Calculated properties

When PbGa4Te7 (P-3m1) is calculated with PBE+D3, the near-Fermi-level density of states (DOS, window half-width ≈ 0.4 eV) is 0.415 states/eV per atom. We ran DFT-PBEsol on rhombohedral Cd1 O2 Zn1 (R3m, rhombohedral) ((0001) in-plane biaxial strain of +2%, no out-of-plane cell relaxation) (remark: without LO-TO splitting) and found that its highest Γ-point phonon frequency is 526 cm^-1.